First-principles data

According to B3LYP-D4/C-PCM, the fourth transition state in the aqueous cleavage of the Si-N bond of SiF3-NHSiH3 (a cluster model of silicon nitride) by water (2 further explicit waters, in pure water, associative path; at this point: H transfer) has a Si–N distance to the leaving group of 1.786 angstrom and a magnitude of the unstable-mode frequency of 449 1/cm.
At the B3LYP-D4/C-PCM level, the first transition state for cleavage of the Si-N bond in the silicon nitride cluster model Si(OH)F2-NHSiH3 by aqueous H2PO4⁻ (3 further explicit waters, etchant at 1 mol/L, associative path; at this point: Si-O forms) shows a Si–N distance to the leaving group of 1.702 angstrom, a magnitude of the unstable-mode frequency of 139 1/cm, a Si-O distance (forming bond) of 2.296 angstrom and an entering group–reaction centre–leaving group angle of 80 deg.
According to B3LYP-D4/C-PCM, the second transition state in the aqueous cleavage of the Si-N bond of Si(NH2)2(OH)-NHSiH3 (a cluster model of silicon nitride) by water (4 further explicit waters, in pure water, associative path; at this point: 2 H transfers) has a Si–N distance to the leaving group of 1.735 angstrom and a magnitude of the unstable-mode frequency of 930 1/cm.
According to B3LYP-D4/C-PCM, the third intermediate (INT3) in the aqueous HF cleavage of the Si-N bond of Si(NH2)2(OH)-NHSiH3, a silicon nitride cluster model (2 further explicit waters, etchant at 1 mol/L, associative path; at this point: adduct) has a Si–N distance to the leaving group of 1.729 angstrom.
According to B3LYP-D4/C-PCM, the fifth transition state in the aqueous cleavage of the Si-N bond of Si(NH2)3-NHSi(OH)3 (a cluster model of silicon nitride) by HF with H3O⁺ (3 further explicit waters, etchant at 1 mol/L, its parts already together, associative path; at this point: H transfer) has a Si–N distance to the leaving group of 1.893 angstrom and a magnitude of the unstable-mode frequency of 418 1/cm.
According to B3LYP-D4/C-PCM, SiF3-NHSiH3 (silicon nitride cluster model) + H3PO4 in water at the first intermediate of Si-N cleavage (1 further explicit water, etchant at 1 mol/L, associative path; at this point: adduct) has a Si–N distance to the leaving group of 1.700 angstrom, a silicon–oxygen distance in the new bond of 1.869 angstrom and an angle between the newly bound group and the leaving group at the reaction center of 88 deg.
According to B3LYP-D4/C-PCM, the second intermediate in the aqueous cleavage of the Si-N bond of Si(NH2)2F-N(SiH3)2 (a cluster model of silicon nitride) by HO2⁻ (keeping its O-O bond) (3 further explicit waters, etchant at 1 mol/L, associative path; at this point: adduct) has a Si–N distance to the leaving group of 1.759 angstrom, a silicon–oxygen distance in the new bond of 1.688 angstrom and an angle between the newly bound group and the leaving group at the reaction center of 115 deg.
According to ωB97X-D3(BJ), the gas-phase reaction SiBr4 + HN(CH3)2 → SiBr3N(CH3)2 + HBr has a Si-N bond length in the first product (bond formed by the reaction) of 1.69 angstrom, a Mayer bond order of the first product's new silicon–nitrogen bond of 1.29, a Hirshfeld charge of Si in the first product of 0.32 e, a H-Br bond length in the second product (bond formed by the reaction) of 1.42 angstrom and a Mayer bond order of the new H-Br bond in the second product of 0.99.
According to B3LYP-D4/C-PCM, the third intermediate in the aqueous cleavage of the Si-N bond of SiF3-NHBH2 (a cluster model of SiBN) by acid hydrolysis with H3O⁺ (3 further explicit waters, etchant at 1 mol/L, associative path; at this point: adduct) has a Si–N distance to the leaving group of 1.921 angstrom.